Q: What does DFT (r2SCAN) give for Mn2IrGa (P4/mmm, #123)?
A: The 3d orbital population per Mn atom (occupied states) is 5.6, the barycentre of the filled part of the Mn 3d band referenced to the Fermi energy is -3.30 eV, the 5d orbital population per Ir atom (occupied states) is 8.2, the barycentre of the filled part of the Ir 5d band referenced to the Fermi energy is -3.03 eV, the 4s orbital population per Ga atom (occupied states) is 1.3 and the barycentre of the filled part of the Ga 4s band referenced to the Fermi energy is -7.64 eV.

Task: estimate the DFT (r2SCAN) result for Ca3NbPd12 (P4/mmm, #123).
Answer: 4d orbital population per Nb atom (occupied states) 3.9, barycentre of the filled part of the Nb 4d band referenced to the Fermi energy -3.34 eV, 4d orbital population per Pd atom (occupied states) 9.4 and barycentre of the filled part of the Pd 4d band referenced to the Fermi energy -2.54 eV